Simulation summary

compound  symmetry  method  C11 [GPa]  C12 [GPa]  C13 [GPa]  C33 [GPa]  C44 [GPa]  C14 [GPa]
rhombohedral ordered HfAs0.25P0.75  R-3m, no. 166  r2SCAN  246  79.6  109  221  119  -46.2